DFT results

BaSr₇Ga₄Nb₄O₂₄ (P4̄3m); PBE0, of the electrons alone, at long wavelengths; optical birefringence 0.000; n 2.041
Ta₂Ru₄ZnSn(112̄0) surface (R3̄m); r2SCAN; surface energy γ 2.51 J m-2